Calculated properties

AM05 predicts that InTe (Fm-3m) (remark: doubtful: the k-mesh, or the interpolation on it, may be too coarse) has a near-Fermi-level density of states (DOS, window half-width ≈ 0.4 eV) of 0.459 states/eV per atom.
HSE12s predicts that substitutional Cl on the Te site (Cl<sub>Te</sub>) in Y<sub>6</sub>FeTe<sub>2</sub> (P-62m) (site fraction 1/6) has a near-Fermi-level density of states (DOS, window half-width ≈ 0.4 eV) of 0.770 states/eV per atom, a DOS spin polarization near E<sub>F</sub> of 20.37 %, a total spin magnetic moment of the cell of 5.351 Bohr magnetons and a largest atomic spin magnetic moment of 3.478 Bohr magnetons.